silicon disulfide (SiS2), (010)-cut slab, ≈12-Å-thick layer / WC / electron affinity: 4.07 eV
FeRh5Pt4 (P4/mmm), (101) facet, d_slab = 10.7 Å / r2SCAN (remark: not the ground state; doubtful) / work function φ: 4.80 eV
YTlSeTe (P-6m2), neutral native Se interstitial (Se_i), 32-site supercell / r2SCAN / theoretical maximum gap around the Fermi energy: 1.157 eV / theoretical E_LUMO − E_HOMO: 1.157 eV
Bi2SSe2 (Pnma) / r²SCAN+D3(BJ)-ATM / theoretical minimum direct band gap: 1.388 eV
HgZnS2 (I-42d), Ga at the Zn position (Ga_Zn), 1 out of 8 / OFR2 (remark: doubtful: it includes the strain energy of another functional's geometry) / substitutional energy: 0.80 eV
Ag3In4Sn (P3m1), Ga at the In position (Ga_In) (next to 3 Ag and 9 In), 1 out of 16 / r²SCAN+rVV10+SOC (remark: doubtful: it includes the strain energy of another functional's geometry) / substitutional energy: 0.14 eV
Sc4N2Se3 (C2/m), (010) facet, d_slab = 5.5 Å / PET-OMAD-S (machine-learned potential) / surface energy γ: 1.23 J m-2
TaVAl (Imma) / MS-B86bl / D(E) averaged from about 0.4 eV below to about 0.4 eV above EF: 0.794 states/eV per atom
In3GaAl2N6 (C2), Cd at the Al position (Cd_Al), 1 out of 8 / PBEsol / substitutional energy: 5.22 eV
TiN3Cl3 (P-1), neutral Ti vacancy (V_Ti), 28-site supercell / Hartree-Fock (remark: doubtful) / theoretical maximum gap around the Fermi energy: 8.402 eV
ZrTi6Sn4 (C2/m), Sb substituting for Sn (12-fold site), 1 in 12 / HSE06 / substitutional energy: -0.52 eV
HgZn4Te5 (Imm2) / PET-OMAD-S+D3(BJ) (machine-learned potential) / V/N: 28.1 A^3/atom
VPt8 (I4/mmm), Ge at the Pt position (Ge_Pt) (next to 10 Pt and 2 V), 1 out of 24 / SevenNet-0 (machine-learned potential) / substitutional energy: -0.78 eV
Pd5Se2 (C2/c), (001) facet, d_slab = 13.6 Å / HSE06 (remark: doubtful: it includes the strain energy of another functional's geometry) / surface energy γ: 0.78 J m-2
Fe2Co3 (R-3m), (0001) surface, 8.1 Å film / WC / D(E) averaged from about 0.2 eV below to about 0.2 eV above EF: 0.874 states/eV per atom / DOS spin polarization near EF: -68.77 % / maximum spin magnetic moment on a single atom: 2.639 Bohr magnetons
Ti5VC2N4 (Cm), W at the Ti position (W_Ti) (site 4 of 5), 1 out of 15 / HSE06 (remark: doubtful: it includes the strain energy of another functional's geometry) / substitutional energy: 3.96 eV
β-ditantalum nitride, Ge at the Ta position (Ge_Ta), dopant: Ge, 5.56% / PBEsol / D(E) averaged from about 0.4 eV below to about 0.4 eV above EF: 0.354 states/eV per atom
LaIr2GeSi (I4mm), (100) surface, 16.5 Å film / PBEsol / work function φ: 4.23 eV
Pt5S2Se3Te5 (P3m1), neutral Se antisite on the Pt site (Se_Pt) (site 2 of 5), 60-site supercell / r²SCAN+SOC / D(E) averaged from about 0.4 eV below to about 0.4 eV above EF: 0.287 states/eV per atom
Sr2SnO4 (P42/ncm), Pd substituting for Sn, 1 in 4 / MACE-MPA-0 (machine-learned potential) / substitutional energy: 4.37 eV
MoNiB2 (P21/m), (010) facet, d_slab = 12.1 Å / LDA / work function φ: 5.27 eV
KLiS (P63/mmc), (11-20) facet, d_slab = 4.2 Å / HSE06 / theoretical electronic band gap: 2.93 eV
HfTa4Nb5 (P4/mmm) / PBEsol / V/N: 18.0 A^3/atom
TiSn3S4Te4 (Cm), Cl at the Te position (Cl_Te) (site 1 of 3), 1 out of 8 / MACE-MPA-0 (machine-learned potential) / substitutional energy: -1.51 eV